Sr₃Mn₂ZrO₉ (P-3m1) by r2SCAN+U -> G 115 GPa, Young modulus 284 GPa, Poisson ratio 0.23, crystal density 5.64 g/cm³, inverse volume compressibility 177 GPa, universal elastic anisotropy index 0.02
beta-lithium sodium sulfate (P31c) by r²SCAN -> splitting of the top two valence bands 0.00 eV